Computed values

cassiterite (SnO2), zinc on the tin site, charge 0, spin 1, about C2v symmetry, nucleus: Sn with 6 O at 2.05 to 2.08 Å, 4.8 Å from the atom with the most spin, mean of 4 alike by HSE06 (remark: a lower, rearranged state exists; the isotropic part lacks core polarization) -> Fermi contact term of the ¹¹⁹Sn hyperfine interaction 6.23 MHz, anisotropic part (A∥ − a)/2 of the ¹¹⁹Sn hyperfine interaction -0.41 MHz